formula & space group & case & theory & remark & result \\
\hline
HfZrO$_4$ & #7 & Si–W complex (SiHf–WHf), polar orthorhombic phase, Hf and Zr in alternate (001) planes, charge +2, C1 symmetry, local vibrational mode: the highest of 3 found about its light atoms & r²SCAN & its lab check passed, but had no case like this & harmonic vibrational wavenumber 887 cm^-1; harmonic mode frequency ω (96-site supercell, Brillouin zone sampled at one point) 891 cm^-1; wavenumber ν̃ in the harmonic approximation (Si-30 replacing Si-28 on the defect's Si site) 882 cm^-1; harmonic LVM frequency with one ¹⁶O located 1.67 Å from the defect Si replaced by ¹⁸O 854 cm^-1 \\
C & Fd-3m & S on C's site next to interstitial C, charge +2, C1 symmetry, local vibrational mode: the 2nd highest of 3 found about its light atoms, mostly of atoms other than the defect's C & RPBE at r²SCAN's lattice & - & harmonic vibrational wavenumber 1533 cm^-1 \\
amorphous SiO$_2$ slab bearing 4.1 OH per square nanometer of surface & - & band of the umbrella of CH3 bonded to N (one mode per cell) at the reacting site after the step O-H* + (O)2Hf(NEtMe)2* → (O)3Hf(NEtMe)* + HNEtMe (earlier: Hf(NEtMe)4 binds at O-H and loses NEtMe as HNEtMe, then the grafted group loses NEtMe as HNEtMe to another O-H), cell covering 1.5 square nanometres & rev-vdW-DF2 & such values missed their lab check in r2SCAN+rVV10; one small patch, and a learned potential made the glass; the product may have lower forms & ω$_{harm}$ 1401 cm^-1 \\
β-Si$_3$N$_4$(0001) covered with NH$_2$ (6.0 nm⁻²) and NH (6.0 nm⁻²) & - & band of the antisymmetric N-H stretch of NH2 bonded to Si (one mode per cell) at the reacting site before the step N-H* + N-Hf(NH2)3* → (N)2Hf(NH2)2* + NH3 (earlier: HfCl4 binds at N-H and loses Cl as HCl, then NH3 replaces the grafted group's Cl with NH2, releasing HCl (three times)), cell covering 1.5 square nanometres & r²SCAN+rVV10 & such values missed their lab check in r2SCAN+rVV10 & ω$_{harm}$ 3571 cm^-1; Morse estimate of the anharmonic vibrational wave number 3413 cm^-1; harmonic wavenumber ν̃ of the deuterated analogue (D instead of H) 2630 cm^-1 \\
InP & - & Be–P complex (BeIn–PIn), charge +1, Cs symmetry, local vibrational mode: the 2nd highest of 14 found about its light atoms & r²SCAN & further local modes may be missing; the cell may be too small & harmonic vibrational wavenumber 461 cm^-1; harmonic mode frequency ω (64-site supercell, Brillouin zone sampled at one point) 471 cm^-1 \\
clean W(110) & - & band of the umbrella of CH3 bonded to N (mixed with the antisymmetric deformation of CH3 bonded to Si and W; 2 modes per cell) at the reacting site after the step SiMe3(NMe2) → SiMe3* + NMe2*, cell covering 1.1 square nanometres & PBEsol & such values missed their lab check in r2SCAN+rVV10; the product may have lower forms & intensity-weighted harmonic frequency ΣI_iω_i/ΣI_i 1380 cm^-1 \\
amorphous InGaZnO$_4$ slab bearing 6.9 OH per square nanometer of surface & - & band of the Ga-O stretch of O bonded to Ga and Si (one mode per cell) at the reacting site after the step O-SiH3* + H2O → O-SiH2(OH)* + H2 (earlier: SiH3(NiPr2) binds at O-H and loses NiPr2 as HNiPr2), cell covering 1.2 square nanometres & r²SCAN+rVV10 & such values missed their lab check in r2SCAN+rVV10; one small patch, and a learned potential made the glass; the product may have lower forms & ω$_{harm}$ 532 cm^-1; harmonic wavenumber ν̃ of the deuterated analogue (D instead of H) 481 cm^-1 \\
clean Ru(0001) & - & band of the bend of SiH bonded to three Ru (mixed with the wag of H bonded to Ru and Si; antisymmetric stretch of H bonded to Ru and Si; the 3rd highest in wavenumber of 3 such; one mode per cell) at the reacting site before the step Cl* + SiH3* → SiH3Cl (earlier: SiH3Cl dissociates at its bond to Cl), cell covering 1.0 square nanometres & PBEsol & such values missed their lab check in r2SCAN+rVV10 & ω$_{harm}$ 491 cm^-1 \\
hydroxylated hexagonal La$_2$O$_3$(0001) surface with 10.0 OH/nm² & - & band of the O-H stretch of hydrogen-bonded OH bonded to Hf and two La (one mode per cell) at the reacting site before the step O-H* + O-HfCl3* → (O)2HfCl2* + HCl (earlier: HfCl4 binds at O-H and loses Cl as HCl), cell covering 1.2 square nanometres & PBEsol & such values missed their lab check in r2SCAN+rVV10; one of several forms of this termination & ω$_{harm}$ 3056 cm^-1 \\
hydroxylated monoclinic HfO$_2$($\bar{1}$11) slab carrying 2.3 bridging and 2.3 terminal OH groups per square nanometer & - & band of the bend of CH bonded to two C and Ru (mixed with the C-C stretch of CH bonded to two C and Ru; the 3rd highest in wavenumber of 6 such; 2 modes per cell) at the reacting site after the step O-H* + RuCp2 → O-Ru(C5H5)* + CpH, cell covering 1.3 square nanometres & r²SCAN+rVV10 & such values missed their lab check in r2SCAN+rVV10; the product may have lower forms & intensity-weighted harmonic frequency ΣI_iω_i/ΣI_i 1065 cm^-1; harmonic wavenumber ν̃ of the deuterated analogue (D instead of H) 783 cm^-1 \\
amorphous Al2O3 with 7.2 OH per nm² & - & band of the O-H stretch of OH bonded to Al (the higher in wavenumber of 2 such; one mode per cell) at the reacting site before the step O-H* + HfCl4 → O-HfCl3* + HCl, 1.1 nm² cell & r²SCAN+rVV10 & such values missed their lab check in r2SCAN+rVV10; one small patch, and a learned potential made the glass; other bonds also changed, which the equation doesn't show & ω$_{harm}$ 3892 cm^-1; Morse estimate of the anharmonic vibrational wave number 3707 cm^-1; harmonic wavenumber ν̃ of the deuterated analogue (D instead of H) 2835 cm^-1 \\
Ge & - & N–N complex (NGe–NGe), at the measured lattice, charge 0, D3d symmetry, local vibrational mode: the 2nd highest of 3, shared by the defect's N and N, 2-fold degenerate & r²SCAN & a nearby empty level may soften the modes too much; the cell may be too small & harmonic vibrational wavenumber 562 cm^-1; harmonic mode frequency ω (64-site supercell, Brillouin zone sampled at one point) 583 cm^-1; ω$_{harm}$ (¹⁴N → ¹⁵N at both defect N sites) 544 cm^-1 \\
OH/H-terminated AlN(10$\bar{1}$0) (one OH on each surface Al, one H on each surface N) & - & band of the bend of OH bonded to Al (mixed with the Al-O stretch of OH bonded to Al; 3 modes per cell) at the reacting site before the step O-H* + Hf(NMe2)4 → O-Hf(NMe2)3* + HNMe2, cell covering 0.9 square nanometres & rev-vdW-DF2 & - & intensity-weighted harmonic frequency ΣI_iω_i/ΣI_i 831 cm^-1 \\
H–Si(100)(2×1) with one Si–H bond per dimer atom & - & gain peak (mostly the twist of CH2 bonded to C and N) in the infrared difference spectrum (after less before, reacting groups only, field normal to the surface, 20 cm-1 line width) of the step Si-H* + Hf(NEt2)4 → Si-Hf(NEt2)3* + HNEt2, cell covering 1.2 square nanometres & r²SCAN+rVV10 & the product may have lower forms & ω$_{harm}$ 1318 cm^-1 \\
2H-MoS2 & P63/mmc & O on S's site next to O on S's site, 2H polytype, at the measured lattice, charge 0, D3h symmetry, local vibrational mode: the 3rd highest of 4, shared by the defect's O and O, 2-fold degenerate & HSE06 & may lie within the host's longitudinal optical band & harmonic vibrational wavenumber 502 cm^-1 \\
4H-SiC(0001) with 1 ML of OH atop the surface Si atoms & - & band of the bend of OH bonded to Si (mixed with the rock of CH3 bonded to N; the highest in wavenumber of 4 such; one mode per cell) at the reacting site after the step O-H* + Hf(NMe2)4 → O-Hf(NMe2)3* + HNMe2, cell covering 1.0 square nanometres & rev-vdW-DF2 & an idealized termination; the product may have lower forms & ω$_{harm}$ 1203 cm^-1 \\
GaAs & - & Zn–Li complex ($\mathrm{Zn_{Ga}}$–$\mathrm{Li_{i}}$), charge 0, C2v symmetry, local vibrational mode: the 3rd highest of 3 & r²SCAN & - & harmonic vibrational wavenumber 363 cm^-1; harmonic mode frequency ω (64-site supercell, Brillouin zone sampled at one point) 354 cm^-1; harmonic wavenumber ν̃ of the ⁶Li-labeled defect (⁶Li replacing ⁷Li) 388 cm^-1 \\
cubic Y2O3 & Ia-3 & Hf on Y's site next to Si on Y's site, charge -1, C1 symmetry, local vibrational mode: the highest of 2 found about its light atoms, mainly a stretch of O-Si & HSE06 at r²SCAN's lattice & its lab check passed, but had no case like this & harmonic vibrational wavenumber 764 cm^-1 \\
ZnO & - & N–N complex (NO–NO), charge -1, Cs symmetry, local vibrational mode: the highest of 3, shared by the defect's N and N & HSE06 at r²SCAN's lattice & its lab check passed, but had no case like this; may lie within the host's longitudinal optical band & harmonic vibrational wavenumber 622 cm^-1 \\
clean Co(0001) & - & band of the up-and-down vibration of H bonded to three Co (one mode per cell) at the reacting site after the step aniline → NHPh* + H* (aniline dissociates at a bond to H), cell covering 0.8 square nanometres & PBEsol & such values missed their lab check in r2SCAN+rVV10; the product may have lower forms & ω$_{harm}$ 1168 cm^-1 \\
GaN & - & Fe–P complex (FeGa–PN), charge -1, Cs symmetry, local vibrational mode: the 3rd highest of 3, in a phonon gap & RPBE at r²SCAN's lattice & its lab check passed, but had no case like this & harmonic vibrational wavenumber 451 cm^-1 \\
clean Mo(110) & - & band of the C-H stretch of CH3 bonded to N (the lower in wavenumber of 2 such; 2 modes per cell) at the reacting site before the step NMe2* + H* → HNMe2 (earlier: HNMe2 dissociates at a bond to H), cell covering 1.1 square nanometres & r²SCAN+rVV10 & such values missed their lab check in r2SCAN+rVV10 & intensity-weighted harmonic frequency ΣI_iω_i/ΣI_i 2870 cm^-1; Morse estimate of the anharmonic vibrational wave number 2718 cm^-1; harmonic wavenumber ν̃ of the deuterated analogue (D instead of H) 2075 cm^-1 \\
BN & #216 & H–H complex ($\mathrm{H_{i}}$–$\mathrm{H_{i}}$), charge 0, C3v symmetry, local vibrational mode: the 2nd highest of 3, mainly a stretch of B-H & PBEsol at r²SCAN's lattice & - & harmonic vibrational wavenumber 3124 cm^-1 \\